Formula  Symmetry  System  Theory  Remark  Result  experiment
CsNa$_2$BO$_3$  Pmmn, No. 59  (010) face, Na termination above CsBO$_3$  DFT-r2SCAN  -  isotropic part of the surface stress tensor (positive for tension) -0.3 N/m  -
FeCr$_2$Se$_4$  C2/m, No. 12  (110) face, half a layer of Fe termination above Se  DFT-r2SCAN  -  E − E$_{VBM}$ of occupied surface states 0.23 eV; isotropic part of the surface stress tensor (positive for tension) -0.4 N/m  -
CsSbPo$_2$  P2$_1$/c, No. 14  Sn replacing Sb (SnSb)  r²SCAN+rVV10 with HSE06 band edges  further charges may be stable  zero-phonon energy for electron capture at a centre of charge 0 0.41 eV; relaxation energy E$_{rel}$ (electron capture, initial charge 0) 0.48 eV; average phonon energy for electron capture in charge state 0 8 meV; Huang–Rhys factor S (lower bound, electron capture, q = 0) 64.0; classical energy barrier to non-radiative electron capture by the defect in charge state 0 0.00 eV  -
Na$_5$Hf$_2$F$_{13}$  C2/m, No. 12  Nb replacing Hf (NbHf)  r²SCAN with HSE06 band edges  -  unpaired electron number in the q = +1 state 0.00; unpaired electron number in the q = 0 state 1; unpaired electron number in the q = -1 state 2  -
SmMoO$_4$F  P2$_1$/c, No. 14  (010) face, O termination above O, from the bulk band edges  DFT-HSE06  4f levels left out  electron affinity χ 4.56 eV  -
CaFe$_3$Ti$_4$O$_{12}$  Im$\bar{3}$, No. 204  neutral Ti vacancy (VTi), μ_Ti at the Ti-rich limit  r²SCAN+U  -  E$_{form}$ 7.74 eV  -
alpha-Al2O3  R-3c  C on Al's site next to a vacancy of O  DFT-HSE06  C_Al–v_O(+3) may not be converged; C_Al–v_O can rearrange into a lower defect  (+3/+1) transition level above the valence band 3.13 eV; (+3/+1) transition level below the conduction band 4.98 eV  -
K3AuSn4  Pmmn  (110) surface, ending in half a plane of K over K and Sn, from the bulk band edges  DFT-r2SCAN  -  valence band maximum below the vacuum level 2.78 eV  -
ScInS$_3$  Cmc2$_1$, No. 36  S antisite on the In site (SIn)  r²SCAN+rVV10 with HSE06 band edges  -  unpaired electron number in the q = +1 state 0.00; unpaired electron number in the q = 0 state 1; unpaired electron number in the q = -1 state 0.00  -
Ho$_2$CF$_2$  P$\bar{3}$m1, No. 164  (0001) face, F termination above Ho, from the bulk band edges  DFT-HSE06  4f levels left out  electron affinity χ 2.44 eV  -
α-Tl  -  (10$\bar{1}$0) face, Tl termination above Tl  DFT-r2SCAN  -  isotropic part of the surface stress tensor (positive for tension) 0.3 N/m  -
GaAl3N4  Pmn21  Fe on Ga's site  r²SCAN with HSE06 band edges  -  FWHM at room temperature of the luminescence from hole capture by a centre of charge -1 0.56 eV  -
BaFeTeO$_6$  C2, No. 5  (001) face, half a layer of Ba termination above O, from the bulk band edges  DFT-HSE06  -  electron affinity χ 2.38 eV  -
K$_2$PtBr$_4$  P4/mmm, No. 123  (110) face, half a layer of K termination above Br, from the bulk band edges  r²SCAN+rVV10  -  valence band maximum below the vacuum level 4.60 eV  -
Cu$_2$MnIn  Fm$\bar{3}$m, No. 225  (110) face, Cu$_2$MnIn termination above Cu$_2$MnIn  DFT-r2SCAN  -  WF 4.45 eV  -
ZnAlAsS  R3m, No. 160  Li replacing Zn (LiZn), defect formation energy minimized over growth conditions  r²SCAN with HSE06 band edges  further charges may be stable  formation energy (E$_F$ = E$_g$/2) 0.28 eV  -
Zn$_2$GeO$_4$  R$\bar{3}$, No. 148  (21$\bar{3}$1) face, Zn termination above Zn and O  DFT-r2SCAN  -  E − E$_{VBM}$ of occupied surface states 0.62 eV; isotropic part of the surface stress tensor (positive for tension) 0.2 N/m  -
YB$_4$  P4/mbm, No. 127  (221) face, 2 B termination above Y  DFT-r2SCAN  -  WF 4.20 eV  YB4 (phase not stated): work function = 3.45 eV (1890 K, effective work function, approximate, thermionic emission)
NbWS4  Pm  (001) surface, ending in 2 S over NbW  r²SCAN+rVV10  -  WF 6.12 eV  -
V$_2$O$_{4.875}$Te$_{0.125}$  Pmmn, No. 59  random mixed crystal  r²SCAN+rVV10  The cell didn't keep the structure that is given, since its atoms moved up to 2.7 Å from their sites, so its values are those of a distorted form  cell volume per atom 12.5 A^3/atom  -
HfZrO$_4$  Pc, No. 7  Al–Sc complex (AlZr–ScHf), ordered alloy phase  DFT-HSE06  Al_Zr–Sc_Hf(+2) can rearrange into a lower defect; the host may rearrange around Al_Zr–Sc_Hf(+2); Al_Zr–Sc_Hf can rearrange into a lower defect  total magnetic moment in charge state +2 2 μB  -
Pr2Pd2In  P4/mbm  neutral Pd vacancy, Pd-rich  DFT-r2SCAN  -  unrelaxed defect formation energy 1.52 eV; change in the non-4f part of the net moment 0.0 μB  -
K$_2$GeAs$_2$  Ibam, No. 72  (130) face, K termination above As and As  r²SCAN+rVV10  -  calculated energy gap at the surface 1.09 eV  -
Cu$_3$Sn  P6$_3$/mmc, No. 194  Ag at infinite dilution  DFT-r2SCAN  it replaces Sn  E$_{sol}$ at the solubility limit 0.24 eV; change in volume on solute incorporation -4.4 Å³ per solute atom  -
beta-Li3TaO4  C2/c  interstitial O  r²SCAN with HSE06 band edges  -  zero-phonon line for hole capture in charge state -2 3.73 eV; relaxation energy for hole capture in charge state -2 2.18 eV; emission peak energy for radiative hole capture in charge state -2 1.55 eV; FWHM at room temperature of the luminescence from hole capture by a centre of charge -2 0.87 eV  -
MgPd$_4$Cu$_3$  P4/mmm, No. 123  (100) face, Pd$_2$Cu$_2$ termination above MgPd$_2$Cu  DFT-r2SCAN  -  WF 4.88 eV  -
Cu2Sc2O5  Pna21  neutral O vacancy, site 4a at 0.12 0.21 0.55, O-rich  DFT-r2SCAN  -  unrelaxed defect formation energy 3.65 eV; change in net magnetic moment 2 μB  -
Sr4Mn3O10  Cmce  (001) surface, ending in half a plane of O over SrMnO2  r²SCAN+U  -  E − E$_{VBM}$ of occupied surface states 0.69 eV; E$_{CBM}$ − E$_{SS}$ (lowest unoccupied surface state) 0.28 eV; isotropic part of the surface stress tensor (positive for tension) 0.4 N/m  -
V$_5$Mo$_2$  C2/m, No. 12  (001) face, V termination above V and V and, on the other side, Mo termination above V  DFT-r2SCAN  -  average surface energy 3.17 J m-2; average isotropic surface stress (positive = tensile) 1.5 N/m  -
Ag$_2$In$_2$Se$_3$S  C2, No. 5  Sn replacing In (SnIn), defect formation energy minimized over growth conditions  r²SCAN+rVV10 with HSE06 band edges  -  formation energy (E$_F$ = E$_g$/2) 0.25 eV  -
Zn$_3$Se$_2$S  Cc, No. 9  N replacing Se (NSe), 4a site at (0.38, 0.08, 0.13)  DFT-HSE06  -  (0/−1) acceptor level above the valence band 0.09 eV; (0/−1) acceptor level below the conduction band 2.59 eV  -
cubic Al3SmPb2O8  Pn-3m, #224  Sm-on-Pb antisite defect, at the chemical potential limit most favorable to the defect  r²SCAN with HSE06 band edges  further charges may be stable; The perfect crystal gains by a distortion that a defect or a carrier set off in another calculation, so it is probably unstable at 0 K, and these numbers are for the undistorted form  formation energy (E$_F$ = E$_g$/2) 0.51 eV  -